1. LiF (space group R3m): r2SCAN formation energy per atom -3.1 eV/atom [expt.: LiF (Fm-3m): formation enthalpy -147.45 kcal/mol, or -3.197 eV/atom (single crystal, 298.15 K)]
2. NaCo₃S₅ (space group Cmcm): r2SCAN crystallographic density Dx 4.37 g/cm3, energy relative to competing phases 180 meV per atom, energy of cohesion 3.82 eV/atom, electronic density of states at the Fermi level N(EF) 0.24 per eV per atom
3. Na₂PdH₆ (space group P-3m1): r2SCAN net magnetic moment μ 0.0 μB per atom
4. BiHgS₂Cl (space group C2/m): vdW-DF3-opt2 atomic volume 29 Å3/atom